First-principles data

RuCo2 (P-3m1), (0001) surface, 18.7 Å film; PBE; net spin moment 1.04 μ_B/atom
RhCo (010) surface (Amm2), slab thickness = 7.4 Å; PBE; net spin moment 1.23 μ_B/atom
Ce2IrFeSi2 (P-4m2); r2SCAN (remark: doubtful); net spin moment 0.25 μ_B/atom
Cs2MnHF5 (I4mm); PBEsol; net spin moment 0.33 μ_B/atom
CrO2, (001) film, about 7 Å thick, with S for the outermost O; PBE; net spin moment 0.67 μ_B/atom
VSnS3Se (P21/m), sheet, 2 layers; PBE+D3(BJ); net spin moment 0.14 μ_B/atom
Nb2MnSi6 (C222); PBE; net spin moment 0.10 μ_B/atom
chromium gallium carbide MAX phase (101̄0) surface, slab thickness = 7.4 Å; r2SCAN; net spin moment 0.94 μ_B/atom
RhPd, (110)-oriented film, t_film ≈ 8 Å, surface ∥ parent {100}_cubic, outermost Pd → Fe; WC; net spin moment 1.11 μ_B/atom
Fe₂CoNiB₂ (Cm); SCAN; net spin moment 1.08 μ_B/atom
CeAgCuGe₂ (100) surface (I4̄m2), slab thickness = 4.2 Å; PBE; net spin moment 0.17 μ_B/atom
Ti₃Pb, (0001)-oriented film, ca. 10 Å thick, outermost lead exchanged for tin; WC; net spin moment 0.19 μ_B/atom